Computed values

[rev-vdW-DF2] Cp2MoH2(ads) → CpMoH2(ads) + Cp(ads) on Mo(321) with 10.8 O/nm² preadsorbed, cell cross-section 1.67 nm^2 (remark: the saddle has no imaginary mode on a rigid slab): Mo-C distance in the transition state (breaking bond) = 2.89 Å, net Bader charge on the adsorbate in the transition state = -1.21 e